Simulation summary

1. GaSeS (space group P1, no. 1), neutral v_Se center (2-fold site), vs. pure elements, 36 atoms/cell: r2SCAN meta-GGA defect formation energy 0.8 eV
2. Mg2Cd3Zn3O8 (space group Pm, no. 6), neutral v_O center (site 2 of 8), vs. pure elements, 32 atoms/cell: optB88-vdW (remark: doubtful: it includes the strain energy of another functional's geometry) defect formation energy 3.5 eV
3. Sc4Ag2InAl (space group R-3m, no. 166), neutral In_Ag center, vs. pure elements, 32 atoms/cell: MACE-MPA-0 (machine-learned potential) defect formation energy -0.2 eV
4. WMoS4 (space group P-6m2), neutral H interstitial, 24-atom cell, from the pure elements: MACE-MPA-0+D3(BJ) (machine-learned potential) defect formation energy 0.8 eV
5. In3Al3P4Sb2 (space group P1), neutral Sb interstitial, 48-atom cell, from the pure elements: AM05 (remark: doubtful: it includes the strain energy of another functional's geometry) defect formation energy 2.4 eV
6. ZrPd9Sb2 (space group P4/mmm, no. 123), neutral Zr_Sb center, vs. pure elements, 24 atoms/cell: PET-OMat-S (machine-learned potential) defect formation energy -1.5 eV
7. Co2Ag2Cu (space group R3m), neutral Co vacancy (next to 3 Ag, 6 Co and 3 Cu), 35-atom cell, from the pure elements: DFT (PBEsol) defect formation energy 1.0 eV
8. Ag3AuS2 (space group C2/c, no. 15), neutral Au_Ag center (6-fold site), vs. pure elements, 24 atoms/cell: LAK (remark: doubtful: it includes the strain energy of another functional's geometry) defect formation energy 0.3 eV
9. Cd2Zn3Te5 (space group R3m, no. 160), neutral v_Cd center (site 1 of 2), vs. pure elements, 40 atoms/cell: AM05 (remark: doubtful: it includes the strain energy of another functional's geometry) defect formation energy 2.3 eV
10. Ba6PdAu2Ag (space group R3, no. 146), neutral Ag_Au center (next to 6 Ba and 1 Pd), vs. pure elements, 30 atoms/cell: HSE06 hybrid DFT (remark: doubtful: it includes the strain energy of another functional's geometry) defect formation energy 1.1 eV
11. ScTi5N6 (space group C2/m), neutral N vacancy (site 2 of 2), 36-atom cell, from the pure elements: PET-MAD-S 1.6 (machine-learned potential) defect formation energy 3.0 eV
12. TaNbO5 (space group P2/m, no. 10), neutral Ta_Nb center, vs. pure elements, 28 atoms/cell: DFT-LDA (remark: doubtful: it includes the strain energy of another functional's geometry) defect formation energy -1.2 eV